crystal, symmetry, case, experimental value, functional, remark, ionization potential [eV]
BiSbSTe2, "R3m, No. 160", "sheet, 2 ML", -, HSE06@PBE, doubtful, 4.97
wurtzite AlAs, P63mc, "(10-10) surface, 6.9 Å film", AlAs (F-43m): ionisation energy = 6 eV, DFT (LDA), -, 5.58
chromium sulfide bromide, "Pmmn, No. 59", "sheet, layer number N = 1", -, DFT (LDA), -, 5.83
(100)-oriented SnMg2SiN4 surface, "I-4, No. 82", film thickness 9.5 Å, -, WC, -, 5.16
Cr2Si2TeS5, -, sheet, -, DFT-PBE, not the ground state; doubtful, 5.44
(010)-oriented Zr3HfO8 surface, "Immm, No. 71", film thickness 10.4 Å, -, B3LYP, -, 8.17
(11-20)-oriented Pb2SSe surface, "R-3m, No. 166", film thickness 8.6 Å, -, DFT-PBE, -, 4.69
germanium monoxide, "P4/nmm, No. 129", "sheet, 2 ML", -, DFT (LDA), -, 5.24
alpha-V2O5, Pmmn, "(010) surface, 5.8 Å film", -, DFT (LDA), -, 6.93
(110)-oriented cubic aluminum phosphide surface, -, film thickness 9.7 Å, -, DFT-r2SCAN, -, 6.00
B2AsSb, R3m, "(11-20) surface, 7.0 Å film", -, DFT (LDA), -, 5.21
(10-11)-oriented scandium oxide surface, "P-3m1, No. 164", film thickness 10.3 Å, -, DFT-PBE, -, 2.37